Simulation summary

crystal; symmetry; case; method; result; measured
NiB; Cmcm; -; PET-MAD-S 1.6 (machine-learned potential); lowest Γ-point phonon frequency excluding acoustic modes (imaginary reported as negative) 187.9 cm⁻¹; -
YGaN2; P-4m2; on the lattice of InGaN2; DFT-PBEsol; "lowest Γ-point phonon frequency excluding acoustic modes (imaginary reported as negative) 154.3 cm⁻¹; mean clamped-ion dielectric constant 7.079; isotropically averaged refractive index n(λ → ∞) 2.661"; -
SrScC₄; C2/m, monoclinic; -; PET-OMat-S (machine-learned potential); lowest Γ-point phonon frequency excluding acoustic modes (imaginary reported as negative) 111.7 cm⁻¹; -
NbP; I4₁md, tetragonal; -; DFT-PBE; lowest Γ-point phonon frequency excluding acoustic modes (imaginary reported as negative) 179.7 cm⁻¹; -
wurtzite AlP; -; -; PBEsol+D3(BJ); "lowest Γ-point phonon frequency excluding acoustic modes (imaginary reported as negative) 94.38 cm⁻¹; mean clamped-ion dielectric constant 8.394; isotropically averaged refractive index n(λ → ∞) 2.897; birefringence Δn (ne − no) 0.067"; AlP (F-43m): electronic permittivity 7.54, refractive index 2.97 (at the band-gap photon energy)
CoNi₃Si₂; P3̄m1, trigonal; -; PET-OMat-S (machine-learned potential); lowest Γ-point phonon frequency excluding acoustic modes (imaginary reported as negative) 137.9 cm⁻¹; -
ordered In₀.₅Ga₀.₅As; P3m1, trigonal; -; PET-OMat-S+D3(BJ) (machine-learned potential); lowest Γ-point phonon frequency excluding acoustic modes (imaginary reported as negative) 40.08 cm⁻¹; -
MoReS4; -; sheet, +1% uniaxial strain along a shortest lattice vector; DFT-PBEsol; lowest Γ-point phonon frequency excluding acoustic modes (imaginary reported as negative) 107.1 cm⁻¹; -
SnBi2Te4; -; sheet; PET-OMat-S (machine-learned potential); lowest Γ-point phonon frequency excluding acoustic modes (imaginary reported as negative) 24.95 cm⁻¹; -
LiPtCd₂; Fm3̄m, cubic; lattice fixed to that of LiPtIn₂; DFT-PBE; lowest Γ-point phonon frequency excluding acoustic modes (imaginary reported as negative) 105.6 cm⁻¹; -
ordered Ba₀.₅Sr₀.₅ZrO₃; Amm2, orthorhombic; -; SevenNet-l3i5 (machine-learned potential); lowest Γ-point phonon frequency excluding acoustic modes (imaginary reported as negative) -35.73 cm⁻¹; -
B₂NP; R3m, rhombohedral; +2% biaxial strain parallel to (0001); DFT-PBE; lowest Γ-point phonon frequency excluding acoustic modes (imaginary reported as negative) 299.1 cm⁻¹; -
TaRuCo2; P4/mmm; -; DFT-PBEsol; lowest Γ-point phonon frequency excluding acoustic modes (imaginary reported as negative) 141.9 cm⁻¹; -
Ni₆SnGeSi; P6̄, hexagonal; -; MACE-MPA-0 (machine-learned potential); lowest Γ-point phonon frequency excluding acoustic modes (imaginary reported as negative) 58.89 cm⁻¹; -
HfNbTi₂O₈; Cmm2, orthorhombic; -; SevenNet-0 (machine-learned potential); lowest Γ-point phonon frequency excluding acoustic modes (imaginary reported as negative) 74.60 cm⁻¹; -
ordered Mg₀.₅Cd₀.₂₅Zn₀.₂₅O; P4/mmm, tetragonal; at p = 6 GPa; PET-MAD-S 1.6 (machine-learned potential); lowest Γ-point phonon frequency excluding acoustic modes (imaginary reported as negative) 121.1 cm⁻¹; -
Zn₂AsBr; R3m, rhombohedral; [112̄0] axis strained uniaxially by +0.75%; DFT (LDA); lowest Γ-point phonon frequency excluding acoustic modes (imaginary reported as negative) 39.73 cm⁻¹; -
Rb₂SnO₂; P2₁2₁2₁, orthorhombic; -0.5% biaxial strain parallel to (001); DFT-PBE; lowest Γ-point phonon frequency excluding acoustic modes (imaginary reported as negative) 27.90 cm⁻¹; -
Ca2TiRuO6; P4/mmm; -; DFT (LDA); lowest Γ-point phonon frequency excluding acoustic modes (imaginary reported as negative) -201.4 cm⁻¹; -
SnSSe; -; 2D slab, +2% in-plane biaxial strain; DFT-PBEsol; lowest Γ-point phonon frequency excluding acoustic modes (imaginary reported as negative) 132.6 cm⁻¹; -
Sc₈InGaAl₂N₁₂; P1̄, triclinic; -3% biaxial strain parallel to (001); DFT-r2SCAN; lowest Γ-point phonon frequency excluding acoustic modes (imaginary reported as negative) 141.6 cm⁻¹; -
Ba₂AgSb; Fm3̄m, cubic; -1.5% biaxial strain parallel to (001); optB88-vdW; lowest Γ-point phonon frequency excluding acoustic modes (imaginary reported as negative) 64.55 cm⁻¹; -
HgZn2STe2; P3m1; -; PET-OMat-S (machine-learned potential); lowest Γ-point phonon frequency excluding acoustic modes (imaginary reported as negative) 23.04 cm⁻¹; -
CuPt-ordered In₀.₅Ga₀.₅Sb; -; +2% uniaxial deformation along [112̄0], cell otherwise fixed; DFT-PBEsol; lowest Γ-point phonon frequency excluding acoustic modes (imaginary reported as negative) 34.68 cm⁻¹; -
MoSSe; P6̄m2, hexagonal; at p = 3 GPa; PBE+D3(BJ); lowest Γ-point phonon frequency excluding acoustic modes (imaginary reported as negative) 43.39 cm⁻¹; -
CuPt-ordered GaP₀.₅As₀.₅; -; [0001] axis strained uniaxially by -1.5%; GFN1-xTB (tight binding); lowest Γ-point phonon frequency excluding acoustic modes (imaginary reported as negative) 57.00 cm⁻¹; -
LaYLu2O6; R32; -; SevenNet-0 (machine-learned potential); lowest Γ-point phonon frequency excluding acoustic modes (imaginary reported as negative) -169.1 cm⁻¹; -
Y2InN3; Immm; -; PET-OMat-S+D3(BJ) (machine-learned potential); lowest Γ-point phonon frequency excluding acoustic modes (imaginary reported as negative) 107.9 cm⁻¹; -
tetragonal KNbO₃; -; +2.4% uniaxial deformation along [100], cell otherwise fixed; r2SCAN+D3(BJ); "lowest Γ-point phonon frequency excluding acoustic modes (imaginary reported as negative) -255.3 cm⁻¹; mean clamped-ion dielectric constant 5.193; isotropically averaged refractive index n(λ → ∞) 2.279"; unstrained KNbO3 (Amm2): electronic permittivity 4.69, refractive index 2.3
dhcp Al; -; -; EAM (force field); lowest Γ-point phonon frequency excluding acoustic modes (imaginary reported as negative) 75.61 cm⁻¹; -
HfPtS₄; P2/m, monoclinic; -; PET-OMat-S+D3(BJ) (machine-learned potential); lowest Γ-point phonon frequency excluding acoustic modes (imaginary reported as negative) -39.40 cm⁻¹; -
Pb3ZrTi2O9; Cmm2; at 2.5 GPa; PET-OMAD-S (machine-learned potential); lowest Γ-point phonon frequency excluding acoustic modes (imaginary reported as negative) 27.77 cm⁻¹; -